DFT results

With r2SCAN, we obtain for a Ga atom (with a share of the trapped electrons; neighbours O at 1.86, 1.88 and 1.90 Å; nearest metal In at 2.64 Å; 2.19 Å from the defect) at an O vacancy holding one H (charge -1; as H on metal; the missing O was bonded to 2 Ga and 1 Zn; nearest metals Ga at 2.0 Å, Ga at 2.2 Å, In at 2.6 Å, Zn at 2.6 Å and Ga at 3.3 Å) in low-density a-InGaZnO4 model with ρ = 5.24 g·cm⁻³ (remark: not checked against measurements; a learned potential made the glass; it may ionize in a larger cell; metals trap two of the electrons, and in HSE06 such forms are almost never as stable as charge +1; without the cell's charged background, about 0.2 eV higher per unit of positive charge; with the core hole its sign may differ) an initial-state Ga 1s binding-energy shift (relative to its element's mean in the defect-free film) of 0.19 eV and an initial-state Ga 1s binding-energy shift (relative to the same atom without the defect) of -0.03 eV.